Simulation summary

Crystal & Symmetry & Method & Result \\
\hline
silver plumbite & C2/c & r2SCAN+rVV10 & ρ 8.85 g/cm³; decomposition energy (negative if stable) 1 meV atom⁻¹; cohesive energy of the solid 3.67 eV/atom \\
RuMnLaO₆ & P4/nmm & r²SCAN & volume per atom 12.2 A^3/atom \\
SnNa₃RbO₃ & R3̄ & HSE & theoretical minimum direct band gap 3.18 eV \\
Cs4Al3F13 & P4/mmm & r²SCAN & ρ 4.48 g/cm³; cohesive energy of the solid 4.80 eV/atom \\
KCsTe & Pnma & r²SCAN & theoretical bandgap 2.64 eV \\
CoW₂B & Cmcm & r²SCAN & net magnetic moment μ 0.00 μB per atom \\
InLu₃O₆ & P2₁/c & HSE & net magnetic moment μ 0.00 μB per atom \\
Mg₄CaBaSb₄ & P3̄m1 & r²SCAN & net magnetic moment μ 0.00 μB per atom \\